Computed values

Rh2CuAl3 [P4/mmm] / r²SCAN / volume per atom: 13 Å3/atom
half-Heusler HfIrSb / r²SCAN / volume per atom: 21 Å3/atom
Ba2In2Bi3 [C2/m, #12] / r2SCAN+rVV10 / volume per atom: 37 Å3/atom
Cu2AgSn [Fm-3m] / r²SCAN / volume per atom: 16 Å3/atom
Eu6OsO12 [R-3, #148] / r²SCAN / volume per atom: 14 Å3/atom
NiFe3Sn2(PO4)6 [R3, #146] / r2SCAN+U / volume per atom: 12 Å3/atom
Zr2Ni2Ga [Immm, #71] / r²SCAN / volume per atom: 16 Å3/atom
RbCmCl4 [P-1, #2] / r2SCAN+rVV10 / volume per atom: 29 Å3/atom
Ag6SeS2 [C2/m, #12] / r²SCAN / volume per atom: 23 Å3/atom
RbBaSiO3(OH) [P2_1, #4] / r²SCAN / volume per atom: 16 Å3/atom
GdYO2(OH)2 [Pm, #6] / r²SCAN / volume per atom: 11 Å3/atom
Li3Au4Al [I4/mmm, #139] / r²SCAN / volume per atom: 15 Å3/atom